Calculated properties

compound; space group; functional; magnetization M [μB per atom]
K3PO4; P213; r2SCAN; 0.00
Rb3AsSe3; P213; r2SCAN+rVV10; 0.00